Calculated properties

Calculations on Na on Ga's site in wurtzite GaN (P63mc) (charge +1, spin 3/2, about C3v symmetry, nucleus: Ga with 4 N at 1.91 to 1.96 Å, 3.35 Å from the atom with the most spin, mean of 3 alike) with HSE (remark: the isotropic part lacks core polarization) yield a gallium-69 contact hyperfine constant of -13.2 MHz and a ⁶⁹Ga anisotropic hyperfine parameter b (A∥ = a + 2b) of 0.35 MHz. Calculations on P at the O position in monoclinic gallium oxide (charge +2, spin 1/2, on the O site with 3 Ga at a mean 1.91 Å, about C1 symmetry, nucleus: Ga with 5 O at 1.92 to 2.09 Å and 1 P at 2.38 Å, 2.38 Å from the atom with the most spin) with DD-PBE0 on HSE06 geometries (remark: this charge is never the stable one; the isotropic part lacks core polarization) yield a gallium-69 contact hyperfine constant of 142 MHz and a ⁶⁹Ga anisotropic hyperfine parameter b (A∥ = a + 2b) of 13.8 MHz. With PBEsol on HSE06 geometries, we obtain for the Hf-vacancy pair (Hf_{In}–Vac_{Zn}) in monoclinic IGZO (P2/m, monoclinic) (Ga and Zn ordered in rows, charge 0, spin 1/2, on the In site with 6 O at a mean 2.19 Å, about C1 symmetry, nucleus: Ga with 4 O at 1.84 to 1.88 Å, 2.42 Å from the atom with the most spin) (remark: this charge is never the stable one; the isotropic part lacks core polarization) a gallium-69 contact hyperfine constant of -37.2 MHz and a ⁶⁹Ga anisotropic hyperfine parameter b (A∥ = a + 2b) of 0.76 MHz.